First-principles data

When a substrate-free ZrO2 film 6 cation layers thick, cut parallel to the (001) plane of the monoclinic P21/c crystal (2×1 cell, bare, doped with 1 La for Zr and 1 interstitial H per 54 Å² cell, dopants in the outermost cation layer) is calculated with LDA on r2SCAN+rVV10 geometries (remark: not checked against measurements), the solution energy (taking up hexagonal La2O3 and H2O and giving off monoclinic ZrO2) is -2.173 eV per La and the change on doping in the vacuum-level step (face near the dopants minus far face) is -0.99 eV.